Task: estimate the DFT-PBEsol result for tetragonal perovskite BaTiO3 (+1% (001) biaxial strain).
Answer: strain energy per atom 2.208 meV/atom and average in-plane stress (σxx + σyy)/2 (tensile > 0) 2.869 GPa

Q: What does SevenNet-0 (machine-learned potential) give for MoGe2 (Pnma) (+3% uniaxial strain along [001])?
A: The strain energy per atom is 6.297 meV/atom and the applied uniaxial stress (σ > 0 for tension) is 3.984 GPa.

Task: estimate the SevenNet-0 (machine-learned potential) result for ordered Sn0.25Ge0.25Si0.5O2 (Pm) (+2% (010) biaxial strain).
Answer: strain energy per atom 8.799 meV/atom and average in-plane stress (σxx + σyy)/2 (tensile > 0) 7.110 GPa

Q: What does SevenNet-l3i5 (machine-learned potential) give for Sr2TiRuO6 (P4/mmm) (under uniaxial strain of -3% in the [100] direction)?
A: The strain energy per atom is 7.223 meV/atom and the applied uniaxial stress (σ > 0 for tension) is -6.283 GPa.